CaIn₂PbBr₆ [R3], neutral In monovacancy (V(In)) (site 1 of 2), calculated in a cell of 30 atoms by r²SCAN => net spin moment of the cell 1 μB, largest spin moment on one atom 0.361 μB
Zn₈N₄HF₃ [C222] by r²SCANh => calculated band gap 2.37 eV